With DFT-r2SCAN, we obtain for Nb4Ca3O12F2(710) surface in C2/c a γ_surf of 1.0 J/m^2.

Calculations on the (010) surface of Pb2HfS4 in Pbam with r2SCAN+rVV10 yield a γ_surf of 0.4 J/m^2.

Calculations on Rh6Ca2B(110) surface in Fm-3m with DFT-PBEsol yield a γ_surf of 1.9 J/m^2.

With DFT-r2SCAN, we obtain for rhombohedral Bi2Te3(0001) surface in R-3m a γ_surf of 0.0 J/m^2.

Calculations on Bi8Ag7CsF32(021) surface in Immm with DFT-r2SCAN yield a γ_surf of 0.3 J/m^2.

Calculations on Ni2NdGe2(105) surface in I4/mmm (no spin) with DFT-r2SCAN yield a γ_surf of 1.3 J/m^2.

With r2SCAN+rVV10, we obtain for the (102) surface of In3GaN4 in I-42m a γ_surf of 1.8 J/m^2.

With r2SCAN+rVV10, we obtain for Al26Ni9Li12Si(0001) surface in P-3m1 (no spin) a γ_surf of 1.2 J/m^2.

With DFT-r2SCAN, we obtain for SnCdSr(10-11) surface in P-62m a γ_surf of 0.7 J/m^2.

With r2SCAN+rVV10, we obtain for Sc5Se2S6(110) surface in P4_332 a γ_surf of 0.7 J/m^2.

With DFT-r2SCAN, we obtain for Be9Cu2Pt(103) surface in P-4m2 a γ_surf of 2.3 J/m^2.

Calculations on GaIn4As5(10-11) surface in R3m with r2SCAN+rVV10 yield a γ_surf of 0.9 J/m^2.